Simulation summary

Compound & Case & Method & Remark & Harmonic vibrational wavenumber ν̃ [cm⁻¹] \\
\hline
SiO$_2$(101) (α-cristobalite, 4.9 single silanols/nm²) & gain peak (mostly the O-H stretch of weakly hydrogen-bonded OH bonded to Hf and Si) in the infrared difference spectrum (after less before, reacting groups only, field normal to the surface, 20 cm-1 line width) of the step Ta-O-H* + HfCl4 → Ta-O-HfCl3* + HCl (earlier: TaCl5 binds at O-H and loses Cl as HCl, then H2O replaces the grafted group's Cl with OH, releasing HCl (four times)), computational cell 1.6 nm² in area & r2SCAN+rVV10 & such values missed their lab check in r2SCAN+rVV10; the product may have lower forms & 3568 \\